Computed values

At the r²SCAN level, Ga2AlNO7 (Cm) (remark: without LO-TO splitting) shows a highest phonon wavenumber at q = 0 (without LO–TO splitting) of 1396 cm⁻¹. According to MACE-MPA-0 (machine-learned potential), Zn4SSeTe2 (R3m) has a lowest Γ-point phonon frequency excluding acoustic modes (imaginary reported as negative) of 32.29 cm⁻¹. According to HSE, ZrSn2GeO8 (I-4) has a mass per unit volume of 6.779 g/cc, a nearest-neighbor distance averaged over all atoms of 1.918 Å, a lattice parameter a of 4.968 Å and an average Sn-site bond length (first coordination sphere) of 2.115 Å. According to OFR2, ordered Hf0.5Ti0.5Au (P4mm) has a V/N of 17.7 Å³/atom.